First-principles data

YAuO$_3$ (space group #57) by HSE → calculated least direct gap 3.77 eV, calculated band gap with spin-orbit coupling 3.74 eV
Mg2Te3O8 (space group C2/c) by HSE → calculated band gap 4.77 eV
MgZn$_2$S$_3$ (space group #36), gap: G0W0, wavelength: 589, thickness: 500 by an independent-particle absorption spectrum (r2SCAN+rVV10, shifted to G0W0's gap) → calculated height of the onset of absorption above the band gap 0.03 eV, refractive index at 589 nm 2.18, birefringence at 589 nm 0.017
SrS$_3$ (space group #41) by rev-vdW-DF2 → formation energy -1.13 eV per atom